β-LiSn [I41/amd], neutral Sn vacancy (site 1 of 2), 24-atom cell by AM05 -> density of states within about 0.4 eV of the Fermi level 0.324 states/eV per atom
SrHg2In2 [I4/mmm] by r2SCAN -> density of states within about 0.4 eV of the Fermi level 0.378 states/eV per atom
delta′-dititanium nitride [I4_1/amd, no. 141], indium on the titanium site (InTi), substituted fraction x = 1/20 by r2SCAN -> density of states within about 0.4 eV of the Fermi level 0.508 states/eV per atom
Co2 In1 Ta1 [Fm-3m, no. 225], tin on the indium site (SnIn), Sn doping level: 25% by PBEsol+SOC -> density of states within about 0.4 eV of the Fermi level 0.609 states/eV per atom, net spin moment of the cell 8.59 μB, largest spin moment on one atom 1.067 μB, largest orbital moment on one atom, in size 0.070 μB
Ru4 Ti3 W1 [R-3m, no. 166] by optB88-vdW -> density of states within about 0.4 eV of the Fermi level 1.157 states/eV per atom
Mg1 Pd1 Zr1 [P31m, no. 157], hafnium on the zirconium site (HfZr), substituted fraction x = 1/9 by HSE06 -> density of states within about 0.4 eV of the Fermi level 0.660 states/eV per atom
Mn4AlZn3 [I4/mmm] by HSE06 -> density of states within about 0.4 eV of the Fermi level 0.316 states/eV per atom, spin polarisation near the Fermi level -27.54 %, largest spin moment on one atom 4.220 μB
C4 Fe1 Y2 [Ibam, no. 72], neutral iron-on-yttrium antisite defect (FeY), calculated in a cell of 28 atoms by PBEsol -> density of states within about 0.4 eV of the Fermi level 0.322 states/eV per atom, spin polarisation near the Fermi level -17.78 %, net spin moment of the cell 3.084 μB, largest spin moment on one atom 2.286 μB
Hf2TiCN2 [P-3m1] by LAK -> density of states within about 0.4 eV of the Fermi level 0.322 states/eV per atom
Mg5Y [R32], neutral Y vacancy, 24-atom cell by PBEsol -> density of states within about 0.4 eV of the Fermi level 0.627 states/eV per atom
Al5 S8 [F-43m, no. 216], phosphorus on the sulfur site (PS) (3-fold site), substituted fraction x = 1/32 by LDA -> density of states within about 0.4 eV of the Fermi level 0.242 states/eV per atom
Ag4 Al3 [R3, no. 146] by rev-vdW-DF2 -> density of states within about 0.4 eV of the Fermi level 0.320 states/eV per atom